## clean Si(001)-2×1, strained by +1.5% in its plane, reaction SiH3CH3(g) → SiH2CH3* + H* (dissociative adsorption) at the two atoms of one dimer (bare Si and bare Si), 2.44 nm² cell
transition-state theory on rev-vdW-DF2//r2SCAN+rVV10 results
remark: r2SCAN+rVV10 missed its lab check on barriers
log10 of the rate constant of crossing the barrier in s⁻¹ (from the adsorbed state, 800 °C): 10.8
log10 of the rate constant of crossing the barrier in s⁻¹ (from the adsorbed state, 1000 °C): 11.0

## hydrogen-terminated Ge(110) surface, reaction H* + H* → H2(g) (recombinative desorption) at two bonded surface atoms (Ge-H and Ge-H), 1.36 nm² surface cell
transition-state theory on RPBE//r2SCAN+rVV10 results
remark: r2SCAN+rVV10 missed its lab check on barriers
log10 of the rate constant of crossing the barrier in s⁻¹ (300 °C): -4.7
log10 of the rate constant of crossing the barrier in s⁻¹ (400 °C): -1.9
log10 of the rate constant of crossing the barrier in s⁻¹ (500 °C): 0.1

## AlN(10-10) with NH2 on every surface Al and H on every surface N, one per atom, reaction N-H* + MoO2Cl2 → N-MoO2Cl* + HCl (first ligand exchange), 0.93 nm² surface cell
transition-state theory on rev-vdW-DF2//r2SCAN+rVV10 results
remark: r2SCAN+rVV10 missed its lab check on barriers; a lower path may exist; the products lie above the transition state
log10 of the rate constant of crossing the barrier in s⁻¹ (from the adsorbed state, 100 °C): 7.1
log10 of the rate constant of crossing the barrier in s⁻¹ (from the adsorbed state, 200 °C): 8.3
log10 of the rate constant of crossing the barrier in s⁻¹ (from the adsorbed state, 300 °C): 9.2
log10 of the rate constant of crossing the barrier in s⁻¹ (from the adsorbed state, 400 °C): 9.8

## clean Si(001)-2×1, with one Sb atom just under the site, reaction Si2H6(g) → Si2H5* + H* (dissociative adsorption) at the two atoms of one dimer (bare Si and bare Si), 2.36 nm² cell
transition-state theory on r2SCAN+rVV10 results
remark: this method missed its lab check on barriers; its electronic state is in doubt
log10 of the rate constant of crossing the barrier in s⁻¹ (from the adsorbed state, 800 °C): 10.6
log10 of the rate constant of crossing the barrier in s⁻¹ (from the adsorbed state, 1000 °C): 10.8

## amorphous SiO2 with 1.4 × 10¹⁴ free OH groups/cm², etch step (*O)3Si(OH) + HF(g) + HF(g) → (*O)3SiF + HF(g) + H2O(g) (HF replacing OH, with a second HF as the proton's relay), scission of the 1.62 Å bond at the Si with starting Si-O bonds of 1.62, 1.64, 1.64 and 1.66 Å, in-plane cell area 1.45 nm²
transition-state theory on rev-vdW-DF2//r2SCAN+rVV10 results
remark: r2SCAN+rVV10 missed its lab check on barriers; one patch of a glass that a learned potential made; one site of one small amorphous model; other bonds change too; the surface is metastable, as it has a lower form
log10 of the rate constant of crossing the barrier in s⁻¹ (from the adsorbed state, 25 °C): 3.0
log10 of the rate constant of crossing the barrier in s⁻¹ (from the adsorbed state, 250 °C): 6.5
log10 of the rate constant of crossing the barrier in s⁻¹ (from the adsorbed state, 600 °C): 8.3

## clean GaN (11-20) facet, reaction Si (adatom) + Ga (top layer) → Si (top layer) + Ga (adatom) (an adatom's exchange into the top layer), 1.14 nm² surface cell
transition-state theory on RPBE//r2SCAN+rVV10 results
remark: not checked against measurements; its electronic state is in doubt
log10 of the rate constant of crossing the barrier in s⁻¹ (700 °C): 8.5
log10 of the rate constant of crossing the barrier in s⁻¹ (900 °C): 9.3
log10 of the rate constant of crossing the barrier in s⁻¹ (1100 °C): 9.8

## otherwise clean Si(001)-2×1, with its top two layers of Ge, reaction H* + H* → H2(g) (recombinative desorption) at the two atoms of one dimer (Ge-H and Ge-H), 2.36 nm² cell
transition-state theory on RPBE//r2SCAN+rVV10 results
remark: r2SCAN+rVV10 missed its lab check on barriers; a higher saddle may lie on the way; other bonds change too; the surface rearranged as it relaxed
log10 of the rate constant of crossing the barrier in s⁻¹ (400 °C): 1.0
log10 of the rate constant of crossing the barrier in s⁻¹ (600 °C): 3.9
log10 of the rate constant of crossing the barrier in s⁻¹ (800 °C): 5.8
log10 of the rate constant of crossing the barrier in s⁻¹ (1000 °C): 7.0

## monoclinic HfO2(-111) with hydroxyl coverages of 2.3 OH/nm² (terminal) and 2.3 OH/nm² (bridging), reaction O-H* + O-Hf(NEt2)3* → (O)2Hf(NEt2)2* + HNEt2 (later ligand exchange; following O-H* + Hf(NEt2)4 → O-Hf(NEt2)3* + HNEt2; the grafted Hf is bonded to two O of the surface), 1.31 nm² surface cell
transition-state theory on HSE06-D3(BJ)//r2SCAN+rVV10 results
remark: r2SCAN+rVV10 missed its lab check on barriers; a higher saddle may lie on the way; the products lie above the transition state
log10 of the rate constant of crossing the barrier in s⁻¹ (100 °C): 4.0
log10 of the rate constant of crossing the barrier in s⁻¹ (200 °C): 5.9
log10 of the rate constant of crossing the barrier in s⁻¹ (300 °C): 7.1
log10 of the rate constant of crossing the barrier in s⁻¹ (400 °C): 8.0

## alpha-AlF3(11-20), ligand transfer F* + TiCl4 → Cl* + TiFCl3, which hands Cl to a top Al atom (originally bonded to 5 F), 1.39 nm² surface cell
transition-state theory on ωB97M-V//r2SCAN+rVV10 results
remark: r2SCAN+rVV10 missed its lab check on barriers; a higher saddle may lie on the way; a ligand has nearly transferred in the adsorbed state; a lower path may exist; the products lie above the transition state
log10 of the rate constant of crossing the barrier in s⁻¹ (from the adsorbed state, 150 °C): 7.1
log10 of the rate constant of crossing the barrier in s⁻¹ (from the adsorbed state, 250 °C): 8.0
log10 of the rate constant of crossing the barrier in s⁻¹ (from the adsorbed state, 350 °C): 8.6

## clean GaN(0001) with a 2×2 Ga-adatom reconstruction, reaction GaCl3(g) → GaCl2* + Cl* (dissociative adsorption; GaCl2 goes to the Ga adatom and Cl to the Ga rest atom) at an adatom and the nearest rest atom (bare Ga and bare Ga), 1.05 nm² surface cell
transition-state theory on rev-vdW-DF2//r2SCAN+rVV10 results
remark: r2SCAN+rVV10 missed its lab check on barriers; the saddle may be that of another motion
log10 of the rate constant of crossing the barrier in s⁻¹ (from the adsorbed state, 700 °C): 10.5
log10 of the rate constant of crossing the barrier in s⁻¹ (from the adsorbed state, 900 °C): 10.8
log10 of the rate constant of crossing the barrier in s⁻¹ (from the adsorbed state, 1100 °C): 11.1

## hydroxylated (0001) surface of α-Al2O3 with a bridging OH density of 15.3 nm⁻², reaction O-H* + (O)2MoCl3* → (O)3MoCl2* + HCl (later ligand exchange; following O-H* + MoCl5 → O-MoCl4* + HCl and then O-H* + O-MoCl4* → (O)2MoCl3* + HCl; the grafted Mo is bonded to two O and one OH of the surface), 1.37 nm² surface cell
transition-state theory on RPBE//r2SCAN+rVV10 results
remark: r2SCAN+rVV10 missed its lab check on barriers; a higher saddle may lie on the way; the products lie above the transition state
log10 of the rate constant of crossing the barrier in s⁻¹ (from an intermediate, 100 °C): 6.0
log10 of the rate constant of crossing the barrier in s⁻¹ (from an intermediate, 200 °C): 7.6
log10 of the rate constant of crossing the barrier in s⁻¹ (from an intermediate, 300 °C): 8.6
log10 of the rate constant of crossing the barrier in s⁻¹ (from an intermediate, 400 °C): 9.4

## hydroxylated anatase TiO2(001) with 4.7 terminal OH/nm², reaction O-H* + (O)2TiCl2* → (O)3TiCl* + HCl (later ligand exchange; following O-H* + TiCl4 → O-TiCl3* + HCl and then O-H* + O-TiCl3* → (O)2TiCl2* + HCl; the grafted Ti is bonded to two O of the surface), 1.28 nm² surface cell
transition-state theory on r2SCAN+rVV10 results
remark: this method missed its lab check on barriers; may be largely strain
log10 of the rate constant of crossing the barrier in s⁻¹ (100 °C): -2.5
log10 of the rate constant of crossing the barrier in s⁻¹ (200 °C): 0.4
log10 of the rate constant of crossing the barrier in s⁻¹ (300 °C): 2.4
log10 of the rate constant of crossing the barrier in s⁻¹ (400 °C): 3.7

## F-covered Ir(111) (1.0 F atoms per nm² on the terrace), etch step *Ir + *F → IrF(g) (the Ir is an adatom, and takes F from the terrace), 1.02 nm² surface cell
transition-state theory on RPBE//r2SCAN+rVV10 results
remark: not checked against measurements; another form of the site takes a further ligand with no barrier; its electronic state is in doubt; the products lie above the transition state; the saddle may be that of another motion
log10 of the rate constant of crossing the barrier in s⁻¹ (25 °C): 6.4
log10 of the rate constant of crossing the barrier in s⁻¹ (250 °C): 9.0
log10 of the rate constant of crossing the barrier in s⁻¹ (600 °C): 10.4

## hydroxylated wurtzite ZnO(0001), with 5.6 bridging OH per nm², reaction O-ZnEt* + O3 → O-Zn(OOOEt)* (oxidant's insertion; following O-H* + ZnEt2 → O-ZnEt* + C2H6; the grafted Zn is bonded to one O and one OH of the surface), 1.08 nm² cell
transition-state theory on RPBE//r2SCAN+rVV10 results
remark: not checked against measurements; an electron probably moves on adsorption; its electronic state is in doubt; one determinant describes ozone poorly; the polar slab has an unscreened field; the surface has already gained unpaired spins
log10 of the rate constant of crossing the barrier in s⁻¹ (from the adsorbed state, 100 °C): 11.0
log10 of the rate constant of crossing the barrier in s⁻¹ (from the adsorbed state, 200 °C): 11.5
log10 of the rate constant of crossing the barrier in s⁻¹ (from the adsorbed state, 300 °C): 11.9
log10 of the rate constant of crossing the barrier in s⁻¹ (from the adsorbed state, 400 °C): 12.2

## otherwise hydrogen-terminated Ge(110) surface, reaction Br* + H* → HBr(g) (recombinative desorption) at two bonded surface atoms (Ge-Br and Sn-H), 1.36 nm² surface cell
transition-state theory on r2SCAN+rVV10 results
remark: this method missed its lab check on barriers; the products lie above the transition state
log10 of the rate constant of crossing the barrier in s⁻¹ (300 °C): -1.3
log10 of the rate constant of crossing the barrier in s⁻¹ (400 °C): 0.9
log10 of the rate constant of crossing the barrier in s⁻¹ (500 °C): 2.5

## otherwise clean GaAs(001)-β2(2×4) surface, reaction AsH2* → AsH* + H* (decomposition of an adsorbed fragment; the group's H moves to a surface As atom that is three or more bonds from its site, and its As atom bonds to a surface Ga atom that is two bonds from its site) at a threefold atom at the trench's edge and the dimer atom that it bears (Ga-AsH2 and As-H), 2.55 nm² surface cell
transition-state theory on HSE06-D3(BJ)//r2SCAN+rVV10 results
remark: r2SCAN+rVV10 missed its lab check on barriers
log10 of the rate constant of crossing the barrier in s⁻¹ (400 °C): 2.7
log10 of the rate constant of crossing the barrier in s⁻¹ (550 °C): 4.5
log10 of the rate constant of crossing the barrier in s⁻¹ (700 °C): 5.8

## bare Mo(110), reaction TiCl2* → TiCl* + Cl* (further dissociation; following TiCl4 → TiCl3* + Cl* and then TiCl3* → TiCl2* + Cl*; the grafted Ti is bonded to four Mo of the surface), 1.12 nm² cell
transition-state theory on RPBE//r2SCAN+rVV10 results
remark: not checked against measurements
log10 of the rate constant of crossing the barrier in s⁻¹ (from the start of the path, 100 °C): 5.6
log10 of the rate constant of crossing the barrier in s⁻¹ (from the start of the path, 200 °C): 7.1
log10 of the rate constant of crossing the barrier in s⁻¹ (from the start of the path, 300 °C): 8.0
log10 of the rate constant of crossing the barrier in s⁻¹ (from the start of the path, 400 °C): 8.7

## clean Si(001)-2×1, strained by −1.5% in its plane, reaction Sn (second layer) + Si (top layer) → Sn (top layer) + Si (second layer) (direct exchange between the top two layers; the two bonded atoms swap places directly, with no adatom or vacancy to help), 2.29 nm² cell
transition-state theory on HSE06-D3(BJ)//r2SCAN+rVV10 results
remark: not checked against measurements; a bare dimer is flat rather than buckled in some state; a spin crossing wasn't calculated; a structure isn't fully relaxed; its electronic state is in doubt
log10 of the rate constant of crossing the barrier in s⁻¹ (400 °C): 6.1
log10 of the rate constant of crossing the barrier in s⁻¹ (600 °C): 7.7
log10 of the rate constant of crossing the barrier in s⁻¹ (800 °C): 8.8
log10 of the rate constant of crossing the barrier in s⁻¹ (1000 °C): 9.5

## F-covered Ru(0001) (1.0 F atoms per nm² on the terrace), etch step *RuOF + *F → RuOF2(g) (the Ru is an adatom, and takes F from the terrace), 1.01 nm² surface cell
transition-state theory on r2SCAN+rVV10 results
remark: not checked against measurements; the products lie above the transition state
log10 of the rate constant of crossing the barrier in s⁻¹ (25 °C): 5.2
log10 of the rate constant of crossing the barrier in s⁻¹ (250 °C): 8.3
log10 of the rate constant of crossing the barrier in s⁻¹ (600 °C): 10.0

## Cl-covered W(110) (3.5 Cl atoms per nm² on the terrace), etch step *WOCl + *Cl → WOCl2(g) (the W is an adatom, and takes Cl from the terrace), 1.13 nm² surface cell
transition-state theory on rev-vdW-DF2//r2SCAN+rVV10 results
remark: not checked against measurements; the products lie above the transition state
log10 of the rate constant of crossing the barrier in s⁻¹ (25 °C): -4.8
log10 of the rate constant of crossing the barrier in s⁻¹ (250 °C): 3.0
log10 of the rate constant of crossing the barrier in s⁻¹ (600 °C): 7.2

## otherwise hydrogen-covered (0001) face of 4H-SiC with bilayer steps, reaction CH3* → CH2* + H* (decomposition of an adsorbed fragment; the group's H moves to a surface C atom that is two bonds from its site) at two neighbouring atoms of a step's edge (C-CH3 and bare C), 2.62 nm² surface cell
transition-state theory on RPBE//r2SCAN+rVV10 results
remark: r2SCAN+rVV10 missed its lab check on barriers
log10 of the rate constant of crossing the barrier in s⁻¹ (1100 °C): 8.6
log10 of the rate constant of crossing the barrier in s⁻¹ (1350 °C): 9.2
log10 of the rate constant of crossing the barrier in s⁻¹ (1600 °C): 9.7

## m-ZrO2(-111) surface hydroxylated with 4.5 bridge-bonded OH per nm², reaction O-Zr(NMe2)3* + O3 → O-Zr(NMe2)2(NMeCH2-OOOH)* (oxidant's insertion; following O-H* + Zr(NMe2)4 → O-Zr(NMe2)3* + HNMe2; the grafted Zr is bonded to two O of the surface), 1.33 nm² surface cell
transition-state theory on RPBE//r2SCAN+rVV10 results
remark: not checked against measurements; a higher saddle may lie on the way; a lower path may exist; an electron probably moves on adsorption; one determinant describes ozone poorly; the surface has already gained unpaired spins
log10 of the rate constant of crossing the barrier in s⁻¹ (from the adsorbed state, 100 °C): 8.5
log10 of the rate constant of crossing the barrier in s⁻¹ (from the adsorbed state, 200 °C): 9.6
log10 of the rate constant of crossing the barrier in s⁻¹ (from the adsorbed state, 300 °C): 10.4
log10 of the rate constant of crossing the barrier in s⁻¹ (from the adsorbed state, 400 °C): 10.9

## Si(001)-2x1:H containing one P atom in the subsurface position right below the reaction site, reaction Ge2H6(g) + H* → GeH3* + GeH4(g) (exchange with a surface group; the two bonds swap partners) at a surface Si atom, 2.36 nm² surface cell
transition-state theory on rev-vdW-DF2//r2SCAN+rVV10 results
remark: not checked against measurements; a lower path may exist; its electronic state is in doubt
log10 of the rate constant of crossing the barrier in s⁻¹ (from the adsorbed state, 800 °C): 5.7

## otherwise H-covered diamond(001)-2×1, reaction CH3* → CH2* + H* (decomposition of an adsorbed fragment; the group's H moves to a surface C atom that is bonded to its site) at the two atoms of one dimer (C-CH3 and bare C), 1.01 nm² surface cell
transition-state theory on rev-vdW-DF2//r2SCAN+rVV10 results
remark: r2SCAN+rVV10 missed its lab check on barriers
log10 of the rate constant of crossing the barrier in s⁻¹ (700 °C): 5.8
log10 of the rate constant of crossing the barrier in s⁻¹ (900 °C): 7.0
log10 of the rate constant of crossing the barrier in s⁻¹ (1100 °C): 7.9

## clean InN (10-10) facet, reaction Be (adatom) + In (top layer) → Be (top layer) + In (adatom) (an adatom's exchange into the top layer), 1.61 nm² surface cell
transition-state theory on r2SCAN+rVV10 results
remark: not checked against measurements; a carrier lies partly on the slab's underside
log10 of the rate constant of crossing the barrier in s⁻¹ (400 °C): 7.9
log10 of the rate constant of crossing the barrier in s⁻¹ (550 °C): 8.8
log10 of the rate constant of crossing the barrier in s⁻¹ (700 °C): 9.5